First-principles data

- amorphous In-Ga-Zn oxide (In:Ga:Zn = 1:3:2), O atom (bonded to 2 In and 1 Ga; to 3 In and 1 Ga without the defect; 3.34 Å from the defect) at interstitial H (charge -1; as a hydroxyl; nearest metals Zn at 2.4 Å, In at 2.7 Å, In at 2.8 Å, Ga at 2.8 Å and Ga at 3.0 Å): r2SCAN (remark: not checked against measurements; a learned potential made the glass; it may ionize in a larger cell; metals trap two of the electrons, and in HSE06 such forms are almost never as stable as charge +1; without the cell's charged background, about 0.2 eV higher per unit of positive charge; with the core hole its sign may differ) initial-state O 1s core-level binding energy shift relative to the O average in the defect-free film -0.32 eV, O 1s binding energy shift without final-state effects, relative to the same atom in the absence of the defect -0.36 eV
- wurtzite InN (space group P6$_3$mc), Si in an interstitial position: r2SCAN nearest-neighbour Si–N distance, charge state +4 1.76 Å
- gaseous SeO2F2, name: difluorodioxoselenium: binary-encounter-Bethe (BEB) theory on Hartree-Fock orbitals with an ωB97M-V threshold (remark: not checked against measurements) total electron ionization cross section at 200 eV 6.08 Å², total electron ionization cross section at 500 eV 3.99 Å², total electron ionization cross section at 1000 eV 2.53 Å²
- antipolar orthorhombic (Pbca) ZrO2 with Ge on 6.25% of the cation sites, stress-free, one quasi-random Zr30Ge2O64 cell: r²SCAN+rVV10 effective coordination number of germanium 5.8, mean Ge bond length 1.946 Å, effective coordination number of zirconium 6.8, mean Zr bond length 2.146 Å, effective coordination number of oxygen 3.3, mean O bond length 2.127 Å